DFT results

crystal & space group & method & lowest q = 0 optical phonon frequency ν$_{opt}$ (minus sign if imaginary) [cm-1] \\
\hline
monoclinic Ag$_{2}$Ba$_{2}$La$_{2}$S$_{5}$Se & Cm & DFT (PBEsol) & 20.77 \\